{"formula": "tetragonal FeTa5", "sg": "No. 123", "case": "-2.4% (100) biaxial strain", "xc": "r²SCAN+rVV10", "calculated band-gap energy [eV]": 0.00}
{"formula": "RhSc2AlS6", "sg": "R-3", "xc": "LDA", "remark": "doubtful", "hole conductivity effective mass (directional harmonic mean) [m0]": 0.765}
{"formula": "monoclinic LiNaPbSe4Zn", "sg": "No. 7", "xc": "r²SCAN+rVV10+SOC", "hole conductivity effective mass (directional harmonic mean) [m0]": 0.458}
{"formula": "tetragonal AuCa3Ru2", "sg": "No. 123", "xc": "PBEsol", "average volume per atom [A^3/atom]": 20.9}
{"formula": "RbCdSbF6", "sg": "P312", "xc": "PBEsol", "calculated band-gap energy [eV]": 3.78}
{"formula": "rhombohedral Sb2Ta3", "sg": "No. 166", "xc": "MACE-MPA-0 (machine-learned potential)", "average volume per atom [A^3/atom]": 20.6}
{"formula": "tetragonal CdNaPSe4", "sg": "No. 82", "xc": "r2SCAN", "density [g/cm^3]": 3.736, "mean nearest-neighbor separation [angstrom]": 2.369, "unit cell dimension a [angstrom]": 6.721, "lattice parameter c [angstrom]": 9.488, "average first-shell bond length around the Se site [angstrom]": 2.215}
{"formula": "tetragonal Al2As3In2P", "sg": "No. 115", "case": "-1% (110) biaxial strain", "xc": "HSE06", "lattice strain Δd/d0 of the (110) planes [%]": 0.995}
{"formula": "cubic MnRh2Ti", "sg": "No. 225", "xc": "SevenNet-0 (machine-learned potential)", "remark": "without LO-TO splitting", "highest phonon wavenumber at q = 0 (without LO–TO splitting) [cm⁻¹]": 173}
{"formula": "layered LiNbO2", "case": "uniaxial strain ε = +2% along [11-20]", "xc": "r2SCAN", "average κL at room temperature [W/m·K]": 18.21, "lattice thermal conductivity perpendicular to the c axis at room temperature [W/m·K]": 25.04, "κL,c(300 K) [W/m·K]": 4.536, "mean κ_lat of the monoisotopic crystal at room temperature [W/m·K]": 18.47}
{"formula": "TiNi4Au", "sg": "F-43m", "xc": "r²SCAN+rVV10", "ΔHf [eV atom⁻¹]": -0.31}
{"formula": "Al3P2Sb", "sg": "P-4m2", "xc": "PET-MAD-S 1.6+D3(BJ) (machine-learned potential)", "frequency of the lowest Γ-point optical mode (negative values denote imaginary frequencies) [cm⁻¹]": 52.94}
{"formula": "orthorhombic CHfNb", "sg": "No. 69", "xc": "optB88-vdW", "average volume per atom [A^3/atom]": 13.9}
{"formula": "tetragonal AlAuZn2", "sg": "No. 119", "case": "lattice parameters set to CuZn2Al values", "xc": "HSE06", "near-Fermi-level density of states (DOS, window half-width ≈ 0.2 eV) [states/eV per atom]": 0.314, "mean carrier speed at the Fermi energy [10⁵ m/s]": 10.31}
{"formula": "β-Mg2O7V2", "case": "uniaxial [100] strain of +1.6%, laterally clamped", "xc": "HISS", "calculated minimum direct band gap [eV]": 5.029}
{"formula": "tetragonal ordered Mg0.5Hg0.5S", "sg": "No. 122", "xc": "PBEsol", "remark": "doubtful", "εs": 11.7}